BaF6MoRb [P-31c] / r2SCAN+U / Curie point temperature 0.31 K / mean-field ordering temperature 0.38 K / asymptotic Curie temperature 0.38 K / spin-wave bandwidth 0.086 meV / spin-wave stiffness 0.45 meV Å² / exchange stiffness 0.00 pJ/m